{"formula": "NH₂/H-terminated AlN(101̄0) (one NH₂ on each surface Al, one H on each surface N)", "case": "band of the N-H stretch of weakly hydrogen-bonded NH bonded to three Al (one mode per cell) at the reacting site after the step N-H* + HfCl4 → N-HfCl3* + HCl, in-plane cell area of 0.9 nm²", "xc": "r²SCAN+rVV10", "remark": "the product may have lower forms", "mean length of the stretching bonds [Å]": 1.027, "hydrogen-bond length from H to Cl [Å]": 2.55}
{"formula": "a-InGaZnO (In:Ga:Zn = 4:2:3)", "case": "O atom (bonded to 2 In and 1 Ga; 3.96 Å from the defect) at interstitial H (charge -1; as H on metal; nearest metals In at 1.9 Å, In at 1.9 Å, Ga at 2.8 Å, Ga at 2.9 Å and In at 3.2 Å)", "xc": "r2SCAN meta-GGA", "remark": "such values missed their lab check; a learned potential made the glass; usually not the lowest form at this charge", "quadrupole coupling C_Q of ¹⁷O [MHz]": 4.91, "field-gradient asymmetry η": 0.15}
{"formula": "amorphous Si₃N₄ (4.3 NH₂ and 4.3 NH per nm²) with WF₆ chemisorbed at a surface N-H site as N-WF₅* after loss of HF", "case": "reaction WF5* + H2 → WHF4* + HF, A = 1.16 nm² per cell", "xc": "r²SCAN+rVV10", "remark": "one patch of a glass that a learned potential made; the precursor's own reaction is doubtful; the slab has a lower form", "W-H distance at the transition state (a bond that the reaction forms) [Å]": 1.98, "H-H distance at the transition state (a bond that the reaction breaks) [Å]": 0.87, "W-F distance at the transition state (a bond that the reaction breaks) [Å]": 1.90, "lower bound on the transition state's imaginary frequency [cm-1]": 375, "zero-point correction to the transition-state energy (relative to the separated reactants) [eV]": 0.16}
{"formula": "bare Mo(110)", "case": "C atom (bonded to H and 2 N, and to 2 Mo of the surface) of intact adsorbed 1,2,4-triazole, coverage 0.89 per nm²", "xc": "r²SCAN+rVV10", "bond length C-H [Å]": 1.10, "shortest bond length C-N [Å]": 1.42, "longest bond length C-N [Å]": 1.49, "bond length C-Mo (to the surface) [Å]": 2.42, "height above the adsorbate-free surface's top heavy atom [Å]": 1.9}
{"formula": "NbN", "sg": "P6̄m2", "case": "vacancy-mediated migration of Si, on the N sublattice, in a pair with one N vacancy", "xc": "optB86b-vdW on r²SCAN geometries", "remark": "not checked against measurements; activation energies built on it missed their lab check", "migration barrier (within the (001) plane) [eV]": 3.37, "upper bound on the migration barrier (in all three dimensions) [eV]": 5.73, "top of the highest hop in which the guest moves (above the lowest guest-vacancy pair) [eV]": 2.21}
{"formula": "decomposition of adsorbed Rh(cyclo[CCHCHCHCH])(1,5-cyclooctadiene) to adsorbed Rh(1,5-cyclooctadiene) and adsorbed cyclo[CCHCHCHCH] on the (211) surface of rhodium", "case": "cod: 1,5-cyclooctadiene", "xc": "harmonic transition-state theory on rev-vdW-DF2", "remark": "this method missed its lab check on barriers; no saddle, and the path may rise further", "log10 of the forward rate constant in s⁻¹ (200 °C)": 7.5, "log10 of the forward rate constant in s⁻¹ (300 °C)": 8.5, "log10 of the forward rate constant in s⁻¹ (400 °C)": 9.2, "log10 of the backward rate constant in s⁻¹ (300 °C, per site at unit coverages)": 4.3}
{"formula": "the asymmetric 43.1° grain boundary (3 -15 5)/(13 -9 3) (Σ37) in fluorite NiSi2", "xc": "PBEsol + Landauer transport", "remark": "the same calculation in r2SCAN missed its lab check on pure metals' clean boundaries; a form of nearly equal energy has another resistance", "specific resistance [fΩ m²]": 3.14, "mean electron reflection probability (incident from the (3 -15 5) grain) [%]": 64.0, "mean electron reflection probability (incident from the (13 -9 3) grain) [%]": 65.1, "Landauer conductance per area [×10¹⁵ S/m²]": 0.2053}
{"formula": "non-crystalline SiO₂ with 4.1 surface OH groups per square nanometer", "case": "HfCl4 adsorbed on a full inhibitor layer of CF3COOH (bound by CF3COOH + OH* → C2O2F3* + H2O; 3.4 per nm²), 1.45 nm² surface unit cell, gas-phase pressure of 10 Pa", "xc": "transition-state theory on optB88-vdW//r²SCAN+rVV10", "remark": "not checked against measurements; one patch of a glass that a learned potential made; the slab has a lower form; with estimated vibrations", "log10 of the equilibrium fractional coverage by the intact molecule, ignoring reactions (250 °C)": -6.6}
{"formula": "low-density a-InGaZnO₄ model with ρ = 5.53 g·cm⁻³", "case": "Ga atom (neighbours O at 1.83, 1.83 and 1.86 Å; H at 1.63 Å; nearest metal Zn at 3.09 Å; 1.63 Å from the defect) at an O vacancy holding two H (charge 0; as two H on metals; the missing O was bonded to 1 Ga and 2 Zn; nearest metals Zn at 1.7 Å, Ga at 2.2 Å, Zn at 2.6 Å, Zn at 3.3 Å and Ga at 3.7 Å)", "xc": "HSE06 ΔSCF on r²SCAN geometries", "remark": "not checked against measurements; a learned potential made the glass; includes a lasting rearrangement of the glass", "core-level Ga 2p binding-energy shift (relative to its element's mean in the defect-free film) [eV]": -0.40}
{"formula": "aqueous cleavage of the Si-O bond of Si(OH)2-O in the ring Si(OH)2O(SiH2O)2 (a cluster model of strained SiO2) by water (helped by H3PO4)", "case": "associative attack at 1 molar etchant, with 3 more water molecules included explicitly", "xc": "LC-ωPBE-D3(BJ)/SMD//B3LYP-D4", "remark": "this method missed its lab check", "Gibbs energy of the reactant complex relative to the separated reactants (25 °C) [kJ/mol]": 23.3, "Gibbs energy of the first transition state relative to the separated reactants (Si-O forms, 25 °C) [kJ/mol]": 69.5, "Gibbs energy of the first intermediate relative to the separated reactants (adduct, 25 °C) [kJ/mol]": 62.9, "Gibbs energy of the second intermediate relative to the separated reactants (adduct, 25 °C) [kJ/mol]": 65.0, "Gibbs energy of the third transition state relative to the separated reactants (Si-O breaks and H transfer, 25 °C) [kJ/mol]": 77.9, "Gibbs energy of the product complex relative to the separated reactants (25 °C) [kJ/mol]": 14.1}
{"formula": "butanal adsorbed on Co(0001), with a full layer of H in fcc hollows", "case": "associative (non-dissociative) adsorption at 1.19 nm⁻²", "xc": "vdW-DF2", "remark": "not checked against measurements; at best metastable, as a reacted form is lower in r2SCAN+rVV10", "adsorption energy (negative if bound) [eV]": -0.41}
{"formula": "reaction of adsorbed MoH₂ with adsorbed H to produce adsorbed MoH and H₂ on the Mo/N-terminated (001) surface of β-Mo₂N", "xc": "RPBE//rev-vdW-DF2", "activation barrier from the separately adsorbed reactants [eV]": 0.97}